Simulation summary

According to HSE06, Ti at the Cr position in Cr₂MgTe₄ (space group I4₁/amd, No. 141) (sublattice concentration 1/8) (remark: doubtful: it includes the strain energy of another functional's geometry) has a substitution energy of -0.9 eV.